compound, symmetry, system, method, remark, result
Ba2RuH6, Fm-3m, -, HSE06, -, calculated bandgap energy 3.21 eV
rhombohedral GeSi7C8, No. 160, -, DD-r²SCANH with spin-orbit coupling, -, "bandgap difference (lowest direct − fundamental, DD-r2SCANH) 1.64 eV"
NiAu3Al8, Pm-3m, -, r2SCAN, -, elastic shear modulus 49 GPa; Young modulus 128 GPa
tetragonal V3W13SnAs, No. 107, -, PBEsol, -, total magnetic moment per atom 0.00 μB per atom
tetragonal Ta3Mn3N, No. 109, -, r2SCAN, -, elastic shear modulus 137 GPa; Young modulus 323 GPa
monoclinic BiSbO2S, No. 4, -, r2SCAN, -, total magnetic moment per atom 0.00 μB per atom
tetragonal Pb3O2(OH)2, No. 82, -, r2SCAN, -, VB1–VB2 splitting at the VBM 0.00 eV
monoclinic Sr3YAlNb4SiO14, No. 4, -, r2SCAN, -, ΔEf -3.09 eV/atom
YAu2, I4/mmm, -, r²SCAN with the RPA's correction, -, RPA-corrected mean E_vac for a set of vacancies 1.63 eV
triclinic CsZn4Al5Te12(010) slab, No. 1, -, r²SCAN+rVV10, -, surface energy σ 0.42 J m-2
gamma-bismuth tungstate(120) slab, -, -, r2SCAN, perhaps lowered by a distortion, surface energy σ 0.68 J m-2
Ca2CdO3, Fddd, -, HSE06, -, calculated bandgap energy 4.05 eV
monoclinic Ba2PdH4, No. 14, neutral missing Ba atom, r²SCAN+rVV10, -, change in net spin moment caused by a single vacancy 0.00 μB
triclinic InGa5(OH)6F12, No. 2, without spin polarization, r2SCAN, -, ΔEf -2.21 eV/atom
rhombohedral AlCrO3(01-12) slab, No. 148, slab: large, the study of adsorption in HSE06+D4 (starting from r²SCAN's structures), -, OH adsorption energy (HSE06+D4) 1.07 eV
rhombohedral K3Zr(SO4)3F, No. 146, -, HSE06, -, total magnetic moment per atom 0.00 μB per atom
orthorhombic BeSnF4, No. 62, -, r²SCAN+rVV10, -, cell volume per atom 13.6 Å3/atom
Ac3BC2N, P2/m, -, r2SCAN, -, bulk modulus 94 GPa
tetragonal Hf9Pd4Au, No. 123, -, r2SCAN, -, elastic shear modulus 53 GPa; Young modulus 141 GPa
tetragonal PdSn2, No. 127, -, r2SCAN, -, total magnetic moment per atom 0.00 μB per atom
cubic CdSeS, No. 198, -, r2SCAN, -, crystallographic density Dx 5.38 g/cm3; decomposition energy (negative if stable) 77 meV per atom; cohesive energy 2.64 eV/atom
Ba6Hf4Nb4O19, I4/mmm, (001) surface, r2SCAN, -, vacuum work function 1.30 eV
cubic MoSeBr, No. 216, -, r²SCAN+rVV10, -, ΔEf -0.76 eV/atom
rhombohedral KSc4GeS4, No. 166, -, r2SCAN, -, surface energy for the energetically favored orientation and termination 0.56 J m-2; work function of the most stable termination of the lowest-energy surface 2.15 eV